Calculated properties

| Formula | Symmetry | Functional | Result |
|---|---|---|---|
| Lu-Y-Ni-Pb compound LuY2Ni3Pb3 | Amm2, No. 38 | r²SCAN | V/N 20.5 Å³/atom |
| ordered Sr0.5Ca0.5MnO3 | Pmn21, No. 31 | r2SCAN+U | maximum on-site magnetic moment 2.52 μ_B; saturation magnetic polarisation J_s 0.00 T; FM stabilisation energy against the most favourable competing order -34 meV per magnetic atom |
| V-Fe compound VFe3 | Immm, No. 71 | r²SCAN | calculated density 7.54 g cm⁻³; formation energy with respect to competing phases -9 meV/atom; cohesive energy of the solid 4.78 eV atom⁻¹; electronic DOS g(E_F) 0.39 per eV per atom |
| NiSiP | P213, No. 198 | GGA-PBE | calculated density 4.61 g cm⁻³; formation energy with respect to competing phases 213 meV/atom; cohesive energy of the solid 4.45 eV atom⁻¹; electronic DOS g(E_F) 0.61 per eV per atom |
| calcium vanadium oxide Ca4VO5 | R-3m, No. 166 | r2SCAN+U+rVV10 | heat of formation -3.06 eV atom⁻¹ |
| NiBrCl2 | P-1, No. 2 | HSE | calculated E_g (direct) 2.15 eV |
| PbZnTeO6 | P42nm | r2SCAN+rVV10 | bulk elastic modulus 169 GPa |
| Cs2PtPo2 | Immm | HSE | calculated E_g (direct) 1.97 eV |